At the r²SCAN with HSE06 band edges level, the Lu3Si5/ZnS(110) interface (remark: this method failed a lab check: a barrier's change between two contacts on one III–V crystal; this method failed a lab check: a barrier's change between two nitrides or other such compounds on Si or Ge) shows an n-type Schottky barrier height of 1.25 eV and a p-type Schottky barrier height of 2.11 eV.
According to r²SCAN, the Pb/GaN(10-10) interface has an interface energy of 1.46 J/m2.
According to r²SCAN+rVV10 with HSE06 band edges, hexagonal CdS(0001)A on trigonal BaMg2Bi2(0001) has a valence band step from BaMg2Bi2 to CdS of -1.91 eV and a conduction band step from BaMg2Bi2 to CdS of -0.29 eV.
At the r²SCAN+rVV10 with HSE06 band edges level, wolframite NiWO4(010) on antifluorite Na2Te(111) shows a valence band step from Na2Te to NiWO4 of -1.86 eV and a conduction band step from Na2Te to NiWO4 of -0.69 eV.
At the r²SCAN+rVV10 level, a Ni(111)/BaF2(111) stack (remark: this method failed a lab check: a work of adhesion's change between two substrates) shows a work of separation of 0.58 J/m2, an effective work of adhesion min(W_sep, 2γ_metal) of 0.58 J/m2 and a wetting angle θ of 140 °.
According to r²SCAN, ZrGe2 on InGaAs2(001) has an interface energy of -0.19 J/m2.
According to r²SCAN, amorphous ZrO2 with a crystalline Ni overlayer, with 7 O/nm² at the interface (remark: a learned potential made the glass) has a workfunction of the detached gate metal of 6.452 eV and a W_sep (unrelaxed) of 2.374 J/m2.
According to r²SCAN+rVV10, a bilayer with WSeTe on top of MgAl2Se4 has an interlayer binding energy of 14.06 meV Å⁻², an interface spacing of 3.929 Å and a dipole-induced potential step at the interface of 0.027 eV.